Calculated properties

crystal; space group; system; theory; calculated widest gap near the Fermi level [eV]; calculated gap between filled and empty levels [eV]
orthorhombic VCu3S2Te2; Cmm2; neutral Cu-site vacancy (v_Cu) (site 1 of 2), 32-atom simulation cell; hybrid DFT (HSE06); 1.133; 0.000